wurtzite aluminium nitride, Zn replacing Al paired with Mg replacing Al, charge -1, spin 1/2, about Cs symmetry, nucleus: Mg with 4 N at 2.00 to 2.07 Å, part of the defect, 2.05 Å from the atom with the most spin
functional: DD-PBE0 on HSE06 geometries
remark: the isotropic part lacks core polarization
isotropic ²⁵Mg hyperfine coupling a: 3.71 MHz
axial ²⁵Mg hyperfine coupling b (A∥ = a + 2b): -0.95 MHz